Compound, System, Theory, Remark, Adsorption energy (negative if bound) [eV]
C2H4 on a Si(100)-(2×1) slab whose dimer atoms each carry one H, "coverage 0.85 per nm², intact", ωB97M-V//r2SCAN+rVV10, "not checked against measurements; at best metastable, as a reacted form is lower in r2SCAN+rVV10", -0.19